When migration of the Ar interstitial in Ta (space group Im-3m, No. 229) (at the highest-energy saddle point for 3D diffusion, Ar coordinated by 4 Ta) is calculated with DFT-r2SCAN, the shortest Ar-Ta interatomic distance is 2.33 Å, the d(Ar–nearest ideal Ta site) is 1.85 Å and the jump length λ of the argon atom is 1.65 Å.